Calculated properties

According to GGA-PBEsol, TiAgCuW [P4mm] has a computed band gap of 0.00 eV. According to PBEsol+D3(BJ), 2H-germanium carbide (under biaxial strain of -1% in the (0001) plane) has a computed band gap of 2.52 eV. According to GGA-PBEsol, AlB2P2As [I-4m2, no. 119] (ε = +1.5% along [001], all other strain components zero) has a computed band gap of 0.40 eV. At the GGA-PBE level, antifluorite potassium telluride (4.5 GPa) shows a computed band gap of 2.71 eV.